DFT results

When B2AsSb (P-4m2) (+2% biaxial strain in the (100) plane) is calculated with DFT-PBEsol, the G_VRH is 97.56 GPa, the isotropic Young's modulus in the Voigt–Reuss–Hill (VRH) scheme is 222.7 GPa, the strain energy is 11.22 meV/atom, the mean in-plane stress σ∥ (positive = tensile) is 5.617 GPa and the VRH Poisson's ratio is 0.141. When γ-CuTi-type TiAg is calculated with DFT-PBEsol, the G_VRH is 47.61 GPa, the isotropic Young's modulus in the Voigt–Reuss–Hill (VRH) scheme is 126.5 GPa, the elastic stiffness constant C11 is 215.4 GPa, the elastic stiffness constant C12 is 50.16 GPa, the elastic stiffness constant C13 is 101.4 GPa and the elastic stiffness constant C33 is 166.1 GPa. When B1 SrS (external pressure of 6 GPa) is calculated with DFT-PBEsol, the G_VRH is 40.82 GPa, the isotropic Young's modulus in the Voigt–Reuss–Hill (VRH) scheme is 104.3 GPa, the elastic stiffness constant C11 is 185.5 GPa, the elastic stiffness constant C12 is 24.37 GPa and the elastic stiffness constant C44 is 24.94 GPa. We ran GFN1-xTB (tight binding) on Ga2PAs (R-3m, rhombohedral) (same cell size and shape as Al2PAs) and found that its G_VRH is 38.84 GPa, its isotropic Young's modulus in the Voigt–Reuss–Hill (VRH) scheme is 105.5 GPa, its elastic stiffness constant C11 is 175.1 GPa, its elastic stiffness constant C12 is 92.37 GPa, its elastic stiffness constant C13 is 106.2 GPa and its elastic stiffness constant C33 is 157.3 GPa.